First-principles data

HSE06 on r²SCAN+rVV10 geometries gives a freestanding (001)-oriented tetragonal Hf0.5Zr0.5O2 (P42/nmc) thin film with a thickness of 6 cation layers (indexed on a 3.6 × 3.6 × 5.2 Å cell, Hf and Zr in alternate planes, with 1 × (3 O replaced by 2 N) on each face per 26 Å² cell) (remark: not checked against measurements; the film left that phase as it relaxed, and what it became depends on the search) an excess energy per surface area (mean of both faces, relative to the crystal and free NH3 and H2O at 0 K) of 4.255 J/m², an energy relative to the bulk monoclinic (P21/c) phase and free NH3 and H2O at 0 K of 1259.0 meV per cation, an energy change from the bare film (per 3 O replaced by 2 N, taking up NH3 and giving off H2O, negative if favorable) of 4.731 eV and a magnitude of the difference between its faces' vacuum levels of 0.00 eV.
HSE06 on r²SCAN+rVV10 geometries gives a freestanding (100)-oriented tetragonal ZrO2 (P42/nmc) thin film with a thickness of 8 cation layers (Miller indices referred to a 3.6 × 3.6 × 5.2 Å cell, under -3% biaxial strain, clean surfaces) (remark: not checked against measurements; the film left that phase as it relaxed, and what it became depends on the search) an excess energy per surface area (mean of both faces, relative to the equally strained crystal) of 1.126 J/m², an energy relative to the bulk monoclinic (P21/c) phase without strain of 459.2 meV per cation and a magnitude of the difference between its faces' vacuum levels of 0.01 eV.
one-shot HSE06 on r²SCAN+rVV10 orbitals and geometries gives a free-standing (001) film of 4 cation layers cut from monoclinic (P21/c) HfO2 (in-plane lattice relaxed, with areas as cut, bare) (remark: not checked against measurements; the film left that phase as it relaxed, and what it became depends on the search) an excess energy per surface area (mean of both faces, relative to the crystal) of 1.004 J/m² and an energy relative to the bulk monoclinic (P21/c) phase of 413.0 meV per cation.